Simulation summary

We ran r2SCAN meta-GGA on Mn₃As₂O₈ (P-1) (remark: not the ground state) and found that its mean electron mass is 0.37 electron masses.
When Pt3ZrTeSe7 (P3m1) (at 1 GPa) is calculated with r2SCAN+D3(BJ), the volume is 22 Å³ per atom.
We ran DFT (PBEsol) on ordered Cd₀.₇₅Mg₀.₂₅S₀.₅Te₀.₅ (Pmm2) (+0.8% (100) biaxial strain) and found that its volume is 29 Å³ per atom.
When C₂H₈ClN₅O (P-1) is calculated with HSE06+D3(BJ), the calculated band gap is 5.9 eV.
When Ta₁₆AgAu intermetallic (C2/m) is calculated with DFT (PBEsol), the density of states within about 0.4 eV of the Fermi level is 0.853 states/eV per atom.
We ran HISS on holmium potassium selenide (HoKSe₂) (R-3m) (same cell size and shape as HoTlSe₂) and found that its largest spin moment on one atom is 4.005 μB.
We ran rev-vdW-DF2 on Sb₃AsS₃ (R-3m) (remark: doubtful: the reference from which the result counts may be unsound) and found that its energy of formation is -0.3 eV per atom.
When Nb₆Ti₇ intermetallic (R-3m) is calculated with DFT (PBEsol), the density is 6.769 g/cm³, the mean distance to the nearest neighbour is 2.662 Å, the lattice constant a is 5.183 Å, the lattice constant c is 28.23 Å and the mean distance from the Ti site to its first shell of neighbours is 2.811 Å.
We ran DFT (PBEsol) on MgCs₂SiTeSe₃ (Cm) and found that its density is 4.410 g/cm³, its mean distance to the nearest neighbour is 2.667 Å, its lattice constant a is 6.902 Å, its lattice constant b is 12.68 Å, its lattice constant c is 6.768 Å and its β of the conventional cell is 119.7 °.
When strontium chromium oxide (Sr₄Cr₃O₁₀) (I4/mmm) (+1.6% (001) biaxial strain) is calculated with HSE06 hybrid DFT (remark: not the ground state), the calculated band gap is 0.0 eV.
We ran DFT (PBEsol) on Sc₅Cu₄Al intermetallic (P4/mmm) (+4.5% strain applied along the [100] axis) and found that its volume is 17 Å³ per atom.
We ran PET-OMat-S+D3(BJ) (machine-learned potential) on beryllium zinc sulfide (Be₄ZnS₅) (I-4m2) and found that its energy of formation is -1.1 eV per atom.